DFT results

When Au2PdAg (space group F-43m) is calculated with optB88-vdW, the heat of formation is -0.08 eV/atom.